Simulation summary

Ga31SbAs8P24 in R3m, No. 160 by r2SCANh → calculated VBM–CBM gap 0.89 eV
Bi3NbO5Cl4 in P21/m, No. 11 by r2SCAN+rVV10 → formation energy -1.77 eV/atom
double perovskite Ca2CoTaO6 by HSE06 → calculated VBM–CBM gap 3.79 eV
Zn3Ga4Ge3N10 in P21 by HSE06 → calculated VBM–CBM gap 3.19 eV
RhTe in P63/mmc, (11-20) surface by r2SCAN+rVV10 → surface energy γ 0.69 J/m^2
Cd in Fm-3m, No. 225 by r2SCAN → magnetization M 0.00 Bohr magnetons per atom
KScO2 in R-3m by r2SCAN+rVV10 → magnetization M 0.00 Bohr magnetons per atom
Sc2HfSiO4(AsO4)2 in Imma, No. 74 by r2SCAN → magnetization M 0.00 Bohr magnetons per atom
Bi3PdGe2O11 in Pnnn, No. 48 by r2SCAN → volume per atom 11.5 A^3/atom
RbLi6(BO3)2F in Pnma, No. 62 by DD-RSH-CAM with spin-orbit coupling → calculated Eg^dir − Eg (DD-RSH-CAM) 0.13 eV
Zr2N2Po in P-3m1, No. 164 by r2SCAN+rVV10 (remark: another defect is cheaper) → ΔE for the lowest-energy site swap of two unlike atoms 9.54 eV
HgV2O6 in Pbca, No. 61 by r2SCAN+rVV10 → ρ 6.37 g/cm^3, E_hull (compound itself excluded from the hull) -22 meV per atom, E_coh per atom 5.18 eV/atom
AgTi2O5 in Cmcm, No. 63 by r2SCAN → formation energy -2.43 eV/atom
Mg9Zn10SnTe20(110) slab in I-4, No. 82 by r2SCAN (remark: perhaps lowered by a distortion) → surface energy γ 0.42 J/m^2
W2Re(100) slab in C2/m, No. 12 by r2SCAN → work function 4.97 eV
PbO in R-3 by HSE06 → calculated VBM–CBM gap 3.27 eV [expt.: PbO (phase not stated): band gap = 2.0 eV (indirect)]